crystal  space group  system  method  remark  result  measured
Mg2SeTe  I-42d, no. 122  (110) facet, film 17.5 angstroms in thickness  r2SCAN+D4  -  γ_surf 0.52 J/m²  -
Sb2SeTe2  P-1  sheet, 2 layers  r2SCAN+D3(BJ)  -  cleavage energy E_cl 0.32 J/m²  -
Rh2Pd  I4/mmm, no. 139  -  r2SCAN+SOC  -  formation enthalpy 0.07 eV per atom  -
Sr2BiI  R-3m, no. 166  -  hybrid DFT (HSE06)  -  unit cell dimension a 4.925 Å; unit-cell edge length c 23.72 Å; density ρ 5.109 g cm⁻³; average distance from each atom to its closest neighbor 3.387 Å; shortest interatomic contact 3.303 Å  -
BaCuSi  P-6m2, no. 187  (11-20) facet, film 6.2 angstroms in thickness  AM05  doubtful: it includes the strain energy of another functional's geometry  γ_surf 0.87 J/m²  -
Tl7InTe4  P3m1, no. 156  -  DFT (r2SCAN)  -  energy of mixing ΔE_mix (reference states: In2Te and Tl2Te, both in space group P-3m1) 0.488 meV per atom  -
ScIrAl2  Cmcm, no. 63  (001) facet, film 14.0 angstroms in thickness  DFT (r2SCAN)  -  γ_surf 1.71 J/m²  -
GaAl2Sb3  Cc  -  HISS+SOC  -  calculated E_g 1.58 eV  -
TiCu3O4  Cm, no. 8  (010) facet, film 4.4 angstroms in thickness  DFT (PBEsol)  -  workfunction 5.11 eV  -
HfTi2Zn3  P4/mmm, no. 123  (101) facet, film 12.0 angstroms in thickness  PET-OMat-S (machine-learned potential)  -  γ_surf 1.75 J/m²  -
Mg5Zr4  I4/mmm  (101) surface, 7.6 Å film  rMS-RPBEl  -  DOS near E_F (about ±0.2 eV) 1.053 states/eV per atom  -
TiPdSi  Pnma, no. 62  manganese-on-titanium substitution, doped with 25% manganese  r2SCAN+rVV10  doubtful: the moment doesn't fit the electron count, so bands are partly filled on this k-mesh  total magnetic moment per cell 3.51 μ_B; highest spin magnetic moment among all atomic sites 3.910 μ_B  -
SrH2S2  P-3m1, no. 164  free-standing 2D crystal, number of layers: 1  BEEF-vdW  -  harmonic mean of the directional hole effective masses 0.919 mₑ  -
Sc2Zr2N3  -  film with its surfaces parallel to the (001) planes, approximately 11 Å thick, indexed in the ordered unit cell, with Ti on the outermost Zr sites  hybrid DFT (HSE06)  doubtful  workfunction 3.26 eV  -
HfZr2PtAu2Al3  Amm2, no. 38  silver-on-gold substitution, doped with 12.5% silver  DFT (r2SCAN)  -  DOS near E_F (about ±0.4 eV) 0.377 states/eV per atom  -
Rb8Na4BiAs3  Imm2, no. 44  -  MACE-MPA-0 (machine-learned potential)  -  polycrystalline shear wave velocity 1.418 km s⁻¹; Debye temperature (elastic) 137.0 K  -
AgNCO  R3m, no. 160  neutral nitrogen-site vacancy, supercell size: 32 atoms, reference: pure elements  DFT (r2SCAN)  doubtful: the cell's symmetry or starting geometry may have kept it from a lower structure  energy of formation 1.97 eV  -
Sc6Ag5Sn  Immm  (001) surface, 21.7 Å film  DFT (r2SCAN)  -  DOS near E_F (about ±0.2 eV) 0.828 states/eV per atom  -
Ag2Cu5  R-3m, no. 166  (10-11) facet, film 11.5 angstroms in thickness  vdW-DF-cx  -  workfunction 4.41 eV  -
Gd2S3-type Sc2O3  Pnma  (100) surface, 5.6 Å film  DFT (r2SCAN)  -  IP 7.04 eV  -
α-Rb2Te  Pnma  (010) surface, 5.5 Å film  vdW-DF3-opt2  -  electron affinity 1.60 eV  Rb2Te (phase not stated): electron affinity 0.5 eV
MgSeO4  Pnma, no. 62  phosphorus-on-oxygen substitution (site 3 of 3), 1 in every 32 substituted  DD-RSH-CAM  -  total magnetic moment per cell 1 μ_B; highest spin magnetic moment among all atomic sites 0.380 μ_B  -
Pt9Zn2Sn  P4/mmm  Cu substituting for Pt (site 1 of 4), 1 in 18  r2SCAN+rVV10  -  DOS near E_F (about ±0.4 eV) 0.608 states/eV per atom  -
MoPt3Pd3  P63/m  (0001) surface, 11.2 Å film  optB88-vdW  -  DOS near E_F (about ±0.2 eV) 0.874 states/eV per atom  -